DFT results

## Cu (Fm-3m), +1% uniaxial strain along [111]
PBEsol results
cell parameter a: 3.568 Å
mass per unit volume: 9.291 g cm⁻³
average nearest-neighbour interatomic distance: 2.513 Å
smallest first-neighbour distance of copper: 2.513 Å
longest Cu–neighbour distance in the first coordination sphere: 2.534 Å
mean transverse strain ε_trans: -0.249 %
experiment: unstrained Cu (fc cubic, Fm-3m): density = 8.96 g/cm³ (293 K); unstrained Cu (fcc, Fm-3m): a = 3.62 Å (300 K)